Calculated properties

Compound & Symmetry & Case & Functional & Remark & Result \\
\hline
unpassivated MgO(100) surface & - & reaction MgCl2(NMe3)2* + 2 H* (on O) → Mg vacancy holding 2 H + MgCl2(NMe3)2(g) at a top Mg atom (originally bonded to 5 O), 1.41 nm² slab cell & HSE06-D3(BJ)//r²SCAN+rVV10 & not checked against measurements; a state may be metastable & desorption energy of the etch product 2.36 eV \\
beta-Si$_{3}$N$_{4}$ & P6$_{3}$/m & $\mathrm{Hf_{Si}}$-$\mathrm{O_{i}}$ pair, charge -1, spin 1/2, about C1 symmetry, nucleus: O with 1 Si at 1.79 Å, 1 Hf at 2.04 Å and 1 N at 2.06 Å, part of the defect and with the most spin & r²SCAN on HSE06 geometries & this charge is never the stable one & quadrupole coupling eQVzz/h of ¹⁷O -5.68 MHz; net spin on the atom (in its Voronoi cell) 0.467 electrons \\
alpha-Al$_{2}$O$_{3}$ & R$\bar{3}$c & point defect $\mathrm{Ir_{i}}$, ground-state configuration in each charge state & r²SCAN & not checked against measurements & relaxation volume (charge +2, Fermi level at the valence band top) 19.6 Å³; relaxation volume (charge +2, Fermi level at the conduction band bottom) 35.5 Å³ \\
In$_{2}$O$_{3}$ with an amorphous structure & - & In atom (with a share of the trapped electrons; neighbours O at 2.12, 2.19, 2.26, 2.36 and 2.52 Å; nearest metal In at 3.26 Å; 2.86 Å from the defect) at interstitial H (charge -1; as a hydroxyl; nearest metals In at 2.5 Å, In at 2.7 Å, In at 2.9 Å, In at 2.9 Å and In at 3.1 Å) & r²SCAN & not checked against measurements; a learned potential made the glass; the structure isn't a minimum in HSE06; it may ionize in a larger cell; metals trap two of the electrons, and in HSE06 such forms are almost never as stable as charge +1; without the cell's charged background, about 0.2 eV higher per unit of positive charge; with the core hole its sign may differ & initial-state In 1s binding-energy shift (relative to its element's mean in the defect-free film) 0.14 eV; initial-state In 1s binding-energy shift (relative to the same atom without the defect) 0.38 eV \\